aqueous reaction SiF2NH(SiH2NH)3 (ring cluster model of silicon nitride) + OH⁻ with Si–N cleavage at SiF2-NH, 3 additional explicit H₂O, etchant at 1 mol L⁻¹, associative reaction path
functional: ωB97M-V/SMD//B3LYP-D4
remark: this method missed its lab check
Gibbs energy of the product complex relative to the separated reactants (25 °C): -71.7 kJ/mol